| compound | symmetry | experiment | functional | ρ(300 K) [uOhm cm] |
|---|---|---|---|---|
| Al9 Ir3 Pr2 | Cmcm, #63 | - | DFT (r2SCAN) | 37.1 |
| La7 Pt5 | C2/m, #12 | - | DFT (r2SCAN) | 121.3 |
| Pt4B3 | C2/c | - | DFT (r2SCAN) | 30.6 |
| Ga1 Rh1 Zr4 | I422, #97 | - | DFT-PBEsol | 72.1 |
| Hf3 Mo1 Zn2 | Cmmm, #65 | - | DFT (r2SCAN) | 80.3 |
| Si1 Ta1 Zr1 | I4/mmm, #139 | - | DFT (r2SCAN) | 18.2 |
| Cs2AgCd | R3m | - | DFT-PBEsol | 26.8 |
| H2 Li3 Pd1 | P3̄m1, #164 | - | DFT (r2SCAN) | 6.5 |
| beta′-MgAg | - | resistivity 4.873 μΩ cm | DFT-PBEsol | 3.7 |
| Os2 Sc1 Zr1 | Fm3̄m, #225 | - | DFT-PBEsol | 5.2 |
| Mg5 Sn2 Sr1 | Immm, #71 | - | DFT (r2SCAN) | 53.8 |
| Sc3 Te6 Tl2 | C2/m, #12 | - | DFT (r2SCAN) | 56.9 |
| Hf2 O1 | P3̄1m, #162 | - | DFT (r2SCAN) | 35.2 |
| NiIrSi | F-43m | - | DFT-PBEsol | 4.5 |
| La1 Ni2 Zn5 | Immm, #71 | - | DFT (r2SCAN) | 20.5 |
| Mo3 Nb4 Ti1 | Pmmm, #47 | - | DFT-PBEsol | 16.9 |